Computed values

With r2SCAN, we obtain for a NiSn(11-23) slab (P6_3/mmc, no. 194) (spin-paired calculation) a work function of 4.50 eV.

Calculations on a ScTiOs2(2 1 1) slab (Fm-3m, no. 225) with PBEsol yield a work function of 3.95 eV.

With PBEsol, we obtain for a TiWRe2(01-15) slab (R-3m, no. 166) a work function of 4.46 eV.

Calculations on a Ti2CTe2(0001) slab (R-3m, no. 166) with r2SCAN+rVV10 yield a work function of 4.61 eV.

Calculations on a CoAl3(11-26) slab (P6_3/mmc, no. 194) (spin-paired calculation) with r2SCAN yield a work function of 4.51 eV.

With r2SCAN, we obtain for the (113) surface of Pd2Cu11Zn7 (P4/mmm) a work function of 4.61 eV.

Calculations on a TaRhGe(1 1 0) slab (F-43m, no. 216) with r2SCAN+rVV10 yield a work function of 4.44 eV.

Calculations on a HoScPd(2 0 1) slab (Pnma, no. 62) with r2SCAN yield a work function of 3.00 eV.

Calculations on a Ho2Ni3Si5(0 2 1) slab (Ibam, no. 72) (spin-paired calculation) with r2SCAN yield a work function of 4.29 eV.

Calculations on the (11-20) surface of Nb4As3N (P63/mmc) with r2SCAN yield a work function of 4.30 eV.

With r2SCAN+rVV10, we obtain for an AuBi2(10-13) slab (P-3m1, no. 164) a work function of 4.07 eV.

Calculations on a Ti2Ru4BeSi(2 1 2) slab (I4_1/amd, no. 141) with r2SCAN yield a work function of 4.17 eV.